DFT results

crystal, symmetry, system, theory, remark, adsorption energy of CO in the RPA [eV]
SrCu4P3, P4/mmm, (001) surface, "RPA, on RPBE's structures", -, -0.23
V2GaC MAX phase(0001), -, -, "RPA, on RPBE's structures", -, -1.96
Cu6ZnGe, P-6m2, (0001) surface, "RPA, on RPBE's structures", relaxed again to a volume 9% larger than its try's, -0.35
ScRuSn(001), "I4/mmm, no. 139", -, "RPA, on RPBE's structures", -, -0.53
ZnSiN2(010), "Pmc21, no. 26", sites: 1, "RPA, on RPBE's structures", -, -0.35
Ag2Au2Zn(20-1), "C2/c, no. 15", -, "RPA, on RPBE's structures", -, -0.16
Mo3Si4(001), "I4/mmm, no. 139", -, "RPA, on RPBE's structures", -, -0.34
KAg5Cd7(011), "Imm2, no. 44", -, "RPA, on RPBE's structures", relaxed again to a volume 10% larger than its try's, 0.04
GaAs(110), -, sites: 1, "RPA, on RPBE's structures", -, -0.13
ZrTaN(001), "P4/nmm, no. 129", -, "RPA, on RPBE's structures", -, -0.50
Sc5Cu2(100), "C2/c, no. 15", -, "RPA, on RPBE's structures", -, -2.58
MgPd8H6(001), "P-1, no. 2", -, "RPA, on RPBE's structures", -, -0.87